Within r2SCAN+rVV10, Al4 Bi1 Sb3 (Pmn21) is found to have an energy of formation of -0.2 eV/atom.

F5 Li2 Sb1 (Cm) was studied in r2SCAN, where its energy of formation equals -2.8 eV/atom.

Within r2SCAN+U+rVV10, CaCuSe4O10 (P-1) is found to have an energy of formation of -1.2 eV/atom.

Within PBEsol, Nb7VO20 (Immm) is found to have an energy of formation of -2.6 eV/atom.